DFT results

Task: estimate the r2SCAN result for an aluminum–arsenic divacancy (VAl–VAs) in aluminium arsenide (charge state 0) (remark: such values missed their lab check, which had only other elements; one k-point can split like atoms by about 0.3 eV).
Answer: initial-state contribution to the Al 2p XPS binding-energy shift from the pristine crystal, averaged over 3 atoms 3.6 Å from the defect centre 0.75 eV, initial-state contribution to the Al 2p XPS binding-energy shift from the pristine crystal, averaged over 4 atoms 4.1 Å from the defect centre -0.29 eV, initial-state contribution to the Al 2p XPS binding-energy shift from the pristine crystal, averaged over 2 atoms 4.2 Å from the defect centre -0.29 eV and initial-state contribution to the Al 2p XPS binding-energy shift from the pristine crystal, averaged over 3 atoms 4.9 Å from the defect centre -0.39 eV

Q: What does RPBE on r2SCAN geometries give for Li migration by the interstitial mechanism in NbN (P-6m2) (remark: not checked against measurements)?
A: The 3D migration barrier is 4.72 eV and the formation energy of the highest transition state for Li migration, referenced to bulk Li is 7.42 eV.

Task: estimate the r2SCAN result for vacancy-compensated Lu-doped Pca2₁ ZrO2, Lu on 6.25% of cation sites and vacancies on 1.56% of O sites (in-plane lattice fixed to the polar phase's (111) plane at -2% biaxial strain, most stable orientation of this phase, one Zr30Lu2O63 special quasirandom structure) (remark: not checked against measurements).
Answer: shortest lattice parameter of the pseudocubic cell 5.057 Å, intermediate pseudo-cubic cell parameter 5.090 Å and longest pseudocubic lattice parameter 5.240 Å

Task: estimate the LDA on r2SCAN+rVV10 geometries result for a short-circuited Ru(0001)/HfO2(111)/Ru(0001) capacitor with a polar Pca2_1 film (6 cation planes thick, hcp Ru strained to fit the film, abrupt single-domain model, polarization counted from cubic fluorite, polarized from bottom to top, with one O vacancy just under cation plane 3 from the bottom (by its place in the cubic fluorite), on a site that is threefold in the bulk, one per 45 Å², neutral cell) (remark: not checked against measurements).
Answer: uncorrected vacancy formation energy referenced to O2 at 0 K 6.72 eV

Task: estimate the HISS result for Mg on In's site next to a vacancy of In in bixbyite In2O3 (Ia-3) (on the In site with 6 O neighbours at a mean 2.18 Å and the In site with 6 O neighbours at a mean 2.19 Å, net spin 4 μB at charge +2 and 3 μB at charge +1) (remark: the same atoms are lower as another defect; such barriers missed their lab check, and real ones can be far lower).
Answer: electron capture barrier from Marcus theory (initial charge state +2) 0.39 eV

Task: estimate the HSE06 result for Hg on the Al site (HgAl) in aluminium nitride (charge +1, spin 1, about Cs symmetry, nucleus: Al with 4 N at 1.88 to 1.90 Å, 1.9 Å from the atom with the most spin) (remark: the isotropic part lacks core polarization).
Answer: a_iso(²⁷Al) -9.47 MHz and ²⁷Al anisotropic hyperfine constant b (A∥ = a + 2b) 0.42 MHz

Q: What does HSE06 give for a silicon vacancy near the interface of pseudomorphic silicon on Si0.75Ge0.25(001) (2.1 Å inside the Si0.75Ge0.25 layer from interface no. 1, 4-fold Si coordination) (remark: one site in one model; a nearby site is lower; a lower state of another sort isn't counted; this method missed its lab check)?
A: The 0/-1 trap level above the silicon valence band edge is 0.64 eV, the trap depth below the Si conduction band, 0/-1 transition is 0.34 eV, the ε(-1/-2) − E_VBM, Si0.75Ge0.25 is 0.60 eV, the depth of the (-1/-2) level below the Si0.75Ge0.25 conduction band minimum is 0.40 eV, the -1/-2 trap level above the silicon valence band edge is 0.77 eV and the trap depth below the Si conduction band, -1/-2 transition is 0.21 eV.

Task: estimate the rev-vdW-DF2 result for the band of the Si-C stretch of CH3 bonded to Si (one mode per cell) at the reacting site after the step O-H* + HfCl4 → O-HfCl3* + HCl on α-cristobalite SiO2(101) with a trimethylsiloxy grafting density of 2.4 nm⁻² and 2.4 OH groups per nm² (1.6 nm² surface cell) (remark: such values missed their lab check in r2SCAN+rVV10; one of several forms of this termination; the product may have lower forms; less sure, as it couples to atoms that were held).
Answer: band position (harmonic approximation) 654 1/cm

Q: What does r2SCAN+rVV10 give for a top Hf atom (originally bonded to 6 F; already out on the surface, 6.3 Å from its lattice site) carrying 4 OH (the surface has 4 F fewer) on HfO2(-111) (monoclinic, fluorinated surface, 18.3 F/nm²) (surface: rebuilt, cell area: 1.31 nm²) (remark: a state is an ion pair, not a neutral adsorbed molecule; a state may be metastable; includes a rearrangement of the surface; the surface has many rebuilt forms, and lower ones may exist; the surface is metastable, as it has a lower form)?
A: The atoms-in-molecules (AIM) Bader charge of Hf is 2.81 e, the total ligand charge by Bader partitioning is -2.67 e, the outward displacement of the Hf atom is -1.23 Å and the remaining surface coordination of the Hf atom, ligands excluded is 0.

Task: estimate the optB86b-vdW on r2SCAN geometries result for Pd in solid solution in hafnium(IV) carbide (Fm-3m) (chemical-potential range limited by precipitation of the pure elements or by vacancies forming spontaneously, without other compounds as competing phases) (remark: not checked against measurements).
Answer: equilibrium activation energy for diffusion by the interstitial mechanism, relative to its most stable site (Hf-rich limit) 6.48 eV and equilibrium activation energy for diffusion by the interstitial mechanism, relative to its most stable site (C-rich limit) 5.78 eV

Q: What does HISS + one-dimensional multiphonon theory with HSE06 coupling give for the Al–O complex (Al_{Si}–O_{i}) in elemental silicon (total spin moment of 1 μB in the 0 charge state and 0 μB in the -1 charge state) (remark: one charge is never the lowest (negative U); from an extrapolated curve; other routes probably dominate; such values missed their lab check badly, and real capture can be far faster)?
A: The electron capture cross section by direct multiphonon emission at 300 K for the defect in charge state 0 is 1.1e-19 cm².

Task: estimate the LAK on r2SCAN geometries result for an O atom (bonded to 1 Ga and 2 Zn; 3.54 Å from the defect) at interstitial H (charge -1; as H on metal; nearest metals Zn at 1.7 Å, Zn at 1.8 Å, Ga at 3.0 Å, Ga at 3.1 Å and Ga at 3.1 Å) in amorphous Ga-Zn oxide (Ga:Zn = 1:1) (remark: such values missed their lab check; a learned potential made the glass; usually not the lowest form at this charge).
Answer: ¹⁷O quadrupolar coupling constant C_Q 5.27 MHz

Task: estimate the HSE06 result for the N–H complex (N_{O}–H_{i}) in β-gallium sesquioxide (C2/m) (O site, CN = 3 (Ga), d_avg = 1.91 Å, M = 1 μB (q = +3), 0 μB (q = +2), metastable at q = +2) (remark: the pair isn't bound at some charges; such energies were too low in their lab check).
Answer: vertical emission energy for recombination of a conduction band electron with the defect in charge state +3 0.82 eV and vertical photoionization energy for electron emission from charge state +2 4.15 eV

Task: estimate the LDA result for boron- and gadolinium-codoped wurtzite AlN, with 8.33% and 8.33% of cation sites occupied, respectively (zero external stress, single Al40B4Gd4N48 SQS cell, concerted ferroelectric switching via layered hexagonal geometry) (remark: the same calculation in r2SCAN+rVV10 missed its lab check; real films switch at far lower fields).
Answer: theoretical intrinsic coercivity from the steepest slope of the polarization-reversal path, forward 28.2 MV/cm and Ec,int from the path's maximum slope, backward direction 30.9 MV/cm

Task: estimate the HSE06 ΔSCF on r2SCAN+rVV10 geometries result for a C atom (bonded to 2 C and Si) of intact adsorbed SiPh(OMe)3 on amorphous Al2O3 with 7.2 OH per nm² (coverage 0.45 per nm²) (remark: not checked against measurements; one small patch, and a learned potential made the glass; the surface is metastable, as it has a lower form).
Answer: core-level C 1s binding-energy shift (relative to C bonded to 2 C and Si in gaseous SiPh(OMe)3) 0.19 eV

Q: What does PBEsol on HSE06 geometries give for the Zn–vacancy complex (ZnGa–VAs) in gallium monoarsenide (charge +1, spin 1/2, about Cs symmetry, nucleus: As with 4 Ga at 2.45 to 2.47 Å, 2.45 Å from the atom with the most spin) (remark: this charge is never the stable one)?
A: The CQ(⁷⁵As) is 23.7 MHz and the net spin within the atom's Voronoi cell is 0.042 electrons.